{"formula": "TiZr2S3Se3", "case": "Sn at the Zr position (next to 3 S and 3 Se) in a sheet, 1 in 6", "xc": "r2SCAN", "substitutional energy [eV]": 4.12}
{"formula": "chalcopyrite CuBS2", "case": "Zn at the B position, 1 in 10", "xc": "TM", "remark": "doubtful: it includes the strain energy of another functional's geometry", "substitutional energy [eV]": 0.11}
{"formula": "calcium orthostannate (Ca2SnO4)", "sg": "Pbam, orthorhombic", "case": "Sc at the Ca position, 1 in 8", "xc": "PBEsol", "substitutional energy [eV]": 0.20}
{"formula": "SnGe", "sg": "R3m", "case": "Al substituting for Sn (site 1 of 4), 1 in 16", "xc": "PET-OMat-S (machine-learned potential)", "substitutional energy [eV]": 0.06}
{"formula": "Nb4N5", "sg": "I4/m, tetragonal", "case": "S at the N position (4-fold site), 1 in 20", "xc": "r2SCAN+D3(BJ)", "substitutional energy [eV]": 1.72}
{"formula": "Ga7Te10", "sg": "R32, rhombohedral", "case": "In at the Ga position (site 1 of 3), 1 in 14", "xc": "r2SCAN", "substitutional energy [eV]": -0.08}
{"formula": "ZrHf2Ba3O9", "sg": "P-3m1, trigonal", "case": "Cl at the O position (next to 1 Hf and 1 Zr), 1 in 18", "xc": "SevenNet-l3i5 (machine-learned potential)", "substitutional energy [eV]": 3.39}
{"formula": "magnesium orthovanadate (Mg3V2O8)", "sg": "R-3m, rhombohedral", "case": "H at the O position (3-fold site), 1 in 32", "xc": "HSE06", "substitutional energy [eV]": 3.85}